At the PBEsol ΔSCF on r2SCAN+rVV10 geometries level, a surface Si atom (bonded to 3 Si, and to I of the adsorbate; 0.4 Å below the adsorbate-free surface's top heavy atom; one of 2 alike) beside reacted SiH2I2 (split into H2ISi (on Si) and I (on Si)) on clean Si(100)-p(2×2) with buckled dimers (coverage 0.85 × 10¹⁴ cm⁻²) (remark: its lab check passed, but had no case like this; other products may be lower) shows a BE(Si 2p3/2) relative to E_vac of the surface prior to adsorption (single-line experimental calibration) of 104.98 eV and a Si 2p3/2 binding energy shift relative to the substrate peak of 0.64 eV.
At the HSE06 ΔSCF on r2SCAN+rVV10 geometries level, a Si atom (in C3H9Si; bonded to 3 C, and to O of the surface) of reacted SiHMe3 (split into C3H9Si (on O) and H (on Si)) on dried amorphous SiO₂ surface with strained, exposed Si and a free OH density of 1.4 nm⁻² (coverage 0.69 × 10¹⁴ cm⁻²) (remark: its lab check passed, but had no case like this; one small patch, and a learned potential made the glass; the surface is metastable, as it has a lower form; other products may be lower) shows a BE(Si 2p3/2) relative to E_vac of the surface prior to adsorption (single-line experimental calibration) of 106.58 eV and a Si 2p3/2 binding energy shift relative to the substrate peak of -2.27 eV.